{"formula": "rhombohedral TiZrF6", "sg": "R-3m", "xc": "r²SCAN+U", "vibrational free energy at 50 K [meV atom⁻¹]": 48, "vibrational free energy at 100 K [meV atom⁻¹]": 45, "vibrational free energy at 200 K [meV atom⁻¹]": 30, "vibrational free energy at 298 K [meV atom⁻¹]": 6, "vibrational free energy at 600 K [meV atom⁻¹]": -107, "vibrational free energy at 1000 K [meV atom⁻¹]": -314}
{"formula": "rhombohedral ZnNaHSe", "sg": "R-3m", "xc": "r2SCAN", "highest lattice vibrational frequency [cm⁻¹]": 1676, "average phonon frequency ⟨ω⟩ [cm⁻¹]": 343, "Debye temperature from the first moment of the phonon density of states [K]": 659, "width of the largest phonon bandgap [cm⁻¹]": 872, "zero-point energy [meV atom⁻¹]": 63.9, "specific heat at constant volume at 298 K [kJ/(kg K)]": 0.475}
{"formula": "cubic BiRbCs2F6", "sg": "Fm-3m", "xc": "r2SCAN", "remark": "has imaginary modes", "clamped-ion dielectric permittivity ε(∞)": 2.26, "refractive index n": 1.50, "birefringence δ": 0.000, "below-gap reflectance": 0.041, "α_e [Å³ per formula unit]": 16.7, "frequency of the highest polar LO mode [cm⁻¹]": 396}
{"formula": "trigonal In2SeS", "sg": "P3m1", "case": "electrons", "xc": "r²SCAN with spin–orbit coupling", "remark": "The undoped crystal's own electrons and holes change the coefficient by 10 μV/K or more up to 10¹⁸ per cm³ at 900 K, and the second set's often at heavier doping and lower temperature too. Those values hang on the gap, and on giving electrons and holes the same relaxation time. r2SCAN usually makes a gap too narrow. HSE06 gives these bands a gap of 1.04 eV", "maximum power factor per unit relaxation time (PF/τ) at 300 K [×10¹⁰ W/(m K² s)]": 6.5, "maximum power factor per unit relaxation time (PF/τ) at 600 K [×10¹⁰ W/(m K² s)]": 22, "maximum power factor per unit relaxation time (PF/τ) at 900 K [×10¹⁰ W/(m K² s)]": 41}
{"formula": "CaTa2O3(PO4)2", "sg": "C2/c", "xc": "HSE06", "clamped-ion dielectric permittivity ε(∞)": 3.33, "refractive index n": 1.82, "birefringence δ": 0.052, "below-gap reflectance": 0.085, "α_e [Å³ per formula unit]": 22.0}
{"formula": "orthorhombic LuLiSiO4", "sg": "Pnma", "xc": "r2SCAN", "mean Li on-site force constant [N/m]": 40, "mean Lu on-site force constant [N/m]": 266, "mean Si on-site force constant [N/m]": 742, "mean O on-site force constant [N/m]": 283}
{"formula": "monoclinic VTiO4", "sg": "Cm", "xc": "r²SCAN+U and HSE06", "remark": "signs depend on the cell's orientation", "piezoelectric modulus e31 [C m⁻²]": -0.55, "piezoelectric modulus e32 [C m⁻²]": -1.07, "piezoelectric modulus e33 [C m⁻²]": -1.36, "piezoelectric modulus e35 [C m⁻²]": 0.08}
{"formula": "monoclinic Bi2Ba5O2", "sg": "C2/m", "case": "holes", "xc": "HSE06 with spin–orbit coupling", "maximum power factor per unit relaxation time (PF/τ) at 300 K [×10¹⁰ W/(m K² s)]": 13, "maximum power factor per unit relaxation time (PF/τ) at 600 K [×10¹⁰ W/(m K² s)]": 19, "maximum power factor per unit relaxation time (PF/τ) at 900 K [×10¹⁰ W/(m K² s)]": 19}
{"formula": "CsVP2S7", "sg": "C2", "case": "at 300 K", "xc": "r2SCAN", "median MFP of heat-carrying phonons [nm]": 2.7, "median group velocity of heat-carrying phonons [km/s]": 1.4, "median lifetime of the phonons responsible for heat conduction [ps]": 1.8}
{"formula": "hexagonal Ni2ThH2", "sg": "P6/mmm", "xc": "PBEsol with spin–orbit coupling", "superconducting energy gap [meV]": 0.11, "London magnetic penetration depth [nm]": 47, "coherence length ξ [nm]": 660, "electronic specific heat coefficient γ including electron-phonon enhancement [mJ/(K² mol of formula units)]": 7.7, "spin-summed density of states at the Fermi energy [per eV per atom]": 0.45, "unscreened plasma frequency [eV]": 5.1}
{"formula": "cubic GaIrFe2", "sg": "F-43m", "xc": "PBEsol", "current-weighted MFP at 300 K [nm]": 22, "net majority-spin polarisation of the electric current [%]": 68}
{"formula": "trigonal ZnMgCaF6", "sg": "P-31c", "case": "holes", "xc": "r²SCAN with spin–orbit coupling", "remark": "The holes are so heavy that they may hop rather than move in bands, which the calculation assumes", "maximum power factor per unit relaxation time (PF/τ) at 300 K [×10¹⁰ W/(m K² s)]": 6.5, "maximum power factor per unit relaxation time (PF/τ) at 600 K [×10¹⁰ W/(m K² s)]": 5.2, "maximum power factor per unit relaxation time (PF/τ) at 900 K [×10¹⁰ W/(m K² s)]": 4.0}